Ti2HfNbC4 (P4mm, tetragonal) was studied in r²SCAN, where its ρ equals 7.795 g/cm^3, its avg. NN distance rNN equals 2.158 angstrom, its lattice constant a equals 3.159 angstrom, its cell length c equals 8.860 angstrom and its average Hf-site bond length (6 nearest neighbors) equals 2.252 angstrom.

Within r²SCAN, Ta3W2Ti (P3m1) is found to have a ρ of 15.64 g/cm^3, an avg. NN distance rNN of 2.773 angstrom, a lattice constant a of 4.578 angstrom, a cell length c of 5.607 angstrom and an average Ti-site bond length (8 nearest neighbors) of 2.814 angstrom.

ScTaP2 (I4_1/amd, tetragonal) was studied in r²SCAN, where its ρ equals 7.029 g/cm^3, its avg. NN distance rNN equals 2.552 angstrom, its lattice constant a equals 5.140 angstrom, its cell length c equals 10.29 angstrom and its average Ta-site bond length (6 nearest neighbors) equals 2.562 angstrom.

K4GaI5 (I4, tetragonal) was studied in r²SCAN, where its ρ equals 3.308 g/cm^3, its avg. NN distance rNN equals 3.384 angstrom, its lattice constant a equals 11.08 angstrom, its cell length c equals 7.041 angstrom and its average K-site bond length (6 nearest neighbors) equals 3.529 angstrom.

Hf2GeTiO8 (Cmmm, orthorhombic) was studied in HSE06, where its ρ equals 7.556 g/cm^3, its avg. NN distance rNN equals 1.942 angstrom, its lattice constant a equals 6.526 angstrom, its lattice constant b equals 6.625 angstrom, its cell length c equals 6.155 angstrom and its average Ge-site bond length (6 nearest neighbors) equals 1.920 angstrom.

V2IrCu (P4/mmm) was studied in r²SCAN, where its ρ equals 11.26 g/cm^3, its avg. NN distance rNN equals 2.629 angstrom, its lattice constant a equals 2.696 angstrom, its cell length c equals 7.254 angstrom and its average Ir-site bond length (12 nearest neighbors) equals 2.656 angstrom.

BaCaBiF (P4/nmm) was studied in HSE06, where its ρ equals 5.463 g/cm^3, its avg. NN distance rNN equals 2.956 angstrom, its lattice constant a equals 4.989 angstrom, its cell length c equals 9.901 angstrom and its average Bi-site bond length (4 nearest neighbors) equals 3.181 angstrom.

α-Sn (Fd-3m, cubic) ((110) plane strained biaxially by -1%) was studied in r²SCAN, where its ρ equals 5.647 g/cm^3, its avg. NN distance rNN equals 2.825 angstrom, its minimum distance from Sn to its nearest neighbors equals 2.825 angstrom, its longest Sn bond length in the first coordination shell equals 2.836 angstrom and its (110) out-of-plane strain equals 0.643 %. When unstrained Sn (grey, diamond, Fd-3m) is measured, the density is 5.75 g/cm³ (298 K).

Ag3AuC4N4S4 (Pm, monoclinic) was studied in PBEsol, where its ρ equals 3.925 g/cm^3, its avg. NN distance rNN equals 1.528 angstrom, its lattice constant a equals 6.989 angstrom, its lattice constant b equals 4.040 angstrom, its cell length c equals 11.28 angstrom and its conventional-cell β equals 91.16 deg.

Within PBEsol, Na2Ga2S2TeSe (Pm) is found to have a ρ of 3.546 g/cm^3, an avg. NN distance rNN of 2.397 angstrom, a lattice constant a of 4.102 angstrom, a lattice constant b of 3.869 angstrom, a cell length c of 13.46 angstrom and a conventional-cell β of 90.16 deg.

TaPdTe3S (P3m1, trigonal) was studied in rVV10, where its ρ equals 7.635 g/cm^3, its avg. NN distance rNN equals 2.702 angstrom, its lattice constant a equals 3.791 angstrom, its cell length c equals 12.27 angstrom and its average Ta-site bond length (6 nearest neighbors) equals 2.843 angstrom.

Within r²SCAN, InGaAl2Sb4 (P3m1, trigonal) is found to have a ρ of 4.909 g/cm^3, an avg. NN distance rNN of 2.690 angstrom, a lattice constant a of 4.410 angstrom, a cell length c of 14.57 angstrom and an average Sb-site bond length (4 nearest neighbors) of 2.712 angstrom.